Calculated properties

compound; space group; theory; atomic volume [Å3/atom]
Ti3NbSi8; Cm; GGA-PBEsol; 14.1